According to PBEsol on HSE06 geometries, a C-for-Al substitution (C<sub>Al</sub>) in corundum (Al<sub>2</sub>O<sub>3</sub>) (charge 0, spin 1/2, about C3 symmetry, nucleus: Al with 6 O at 1.86 to 1.96 Å, 5.72 Å from the atom with the most spin, mean of 3 alike) has an e²qQ/h of ²⁷Al of 1.74 MHz and a spin-up minus spin-down electron count in the atom's Voronoi cell of 0.001 electrons. According to PBEsol on HSE06 geometries, a N-on-Al antisite (N<sub>Al</sub>) in wurtzite AlN (charge -3, spin 1/2, about C1 symmetry, nucleus: Al with 4 N at 1.81 to 1.90 Å, 2.33 Å from the atom with the most spin) has an e²qQ/h of ²⁷Al of -7.21 MHz and a spin-up minus spin-down electron count in the atom's Voronoi cell of 0.009 electrons.